## (0 1 0) monoclinic Sc₃AsTe surface (space group P2₁/m), 5.9 Å slab
LDA results
remark: doubtful: it includes the strain energy of another functional's geometry
surface energy: 1.4 J/m²

## (10-11) corundum-type V₂O₃ surface (space group R-3c), 4.0 Å slab
r²SCAN+D3(BJ) results
surface energy: 1.9 J/m²

## (1 1 0) tetragonal WMoGe₄ surface (space group P4/mmm), 11.7 Å slab
r²SCAN results
surface energy: 1.9 J/m²

## (1 1 0) tetragonal TaCu₂Zn₃ surface (space group P4/mmm), 4.0 Å slab
PET-MAD-S 1.6 (machine-learned potential) results
surface energy: 1.7 J/m²

## Pt2AuSn4 (space group R-3m), (10-11) surface, 11.3 Å film
PBEsol results
surface energy: 0.8 J/m²

## (0 1 0) monoclinic SrSbO₂Cl surface (space group P2₁/m), 4.2 Å slab
SCAN+rVV10 results
remark: doubtful: it includes the strain energy of another functional's geometry
surface energy: 0.5 J/m²

## (1 0 0) tetragonal Cs₂CuAuI₆ surface (space group I4/mmm), 8.1 Å slab
r²SCAN results
surface energy: 0.1 J/m²

## Ag5In2Sn2 (space group P-1), (010) surface, 15.2 Å film
HSE06 results
remark: doubtful: it includes the strain energy of another functional's geometry
surface energy: 0.5 J/m²

## (1 0 0) orthorhombic NaSr₃Sb₂H surface (space group Immm), 11.8 Å slab
BEEF-vdW results
remark: doubtful: it includes the strain energy of another functional's geometry
surface energy: 0.9 J/m²

## (1 1 0) tetragonal HfTaC₂ surface (space group P4/nmm), 4.5 Å slab
PBEsol results
surface energy: 2.1 J/m²

## (10-10) C14 Laves phase GdOs₂ surface, 9.1 Å slab
MACE-MPA-0 (machine-learned potential) results
surface energy: 1.8 J/m²

## (1 1 0) monoclinic La₃NOS₂ surface (space group C2/m), 7.8 Å slab
r²SCAN results
surface energy: 1.1 J/m²

## Sr3PdP4 (space group Immm), (010) surface, 13.6 Å film
r²SCAN+SOC results
remark: doubtful: it includes the strain energy of another functional's geometry
surface energy: 0.9 J/m²

## (1 1 0) cubic LiZrRhPb surface (space group F-43m), 6.9 Å slab
r²SCAN+SOC results
surface energy: 1.4 J/m²

## (11-20) rhombohedral Sr₂PdAl surface (space group R3m), 17.4 Å slab
HSE06 results
remark: doubtful: it includes the strain energy of another functional's geometry
surface energy: 0.6 J/m²

## (1 1 0) tetragonal Ti₃Zn₂Ga surface (space group P4/mmm), 4.0 Å slab
HSE06 results
remark: doubtful: it includes the strain energy of another functional's geometry
surface energy: 1.8 J/m²

## (1 0 1) tetragonal Hf₅AlPb₂ surface (space group I4/mcm), 7.4 Å slab
HSE06 results
remark: doubtful: it includes the strain energy of another functional's geometry
surface energy: 1.6 J/m²

## (1 0 0) tetragonal TiNb₃C₂N₂ surface (space group I4/mmm), 4.4 Å slab
PET-OMat-S (machine-learned potential) results
surface energy: 1.2 J/m²

## (1 0 0) tetragonal SrAu₂Al₂ surface (space group I4/mmm), 4.3 Å slab
r²SCAN results
surface energy: 1.1 J/m²

## (0 1 0) antipolar orthorhombic HfO₂ surface, 5.0 Å slab
PBEsol results
surface energy: 1.8 J/m²

## (0 1 0) monoclinic Zr₃C₂O surface (space group C2/m), 14.7 Å slab
BEEF-vdW results
remark: doubtful: it includes the strain energy of another functional's geometry
surface energy: 2.2 J/m²

## (11-20) rhombohedral CoPt₃Ni₃ surface (space group R3m), 6.6 Å slab
r²SCAN results
remark: doubtful: it includes the strain energy of another functional's geometry
surface energy: 2.1 J/m²

## Rb2NaIrBr6 (space group P-3m1), (11-20) surface, 11.0 Å film
MS0 results
remark: doubtful: it includes the strain energy of another functional's geometry
surface energy: 0.1 J/m²

## (1 0 1) tetragonal CaNi₄Sn₂ surface (space group I4/mcm), 5.4 Å slab
r²SCAN results
surface energy: 1.3 J/m²